Calculated properties

1. orthorhombic Al1 N4 Sc1 Y2 (space group Pmmm): MACE-MPA-0+D3(BJ) (machine-learned potential) ΔH$_{f}$ -1.54 eV per atom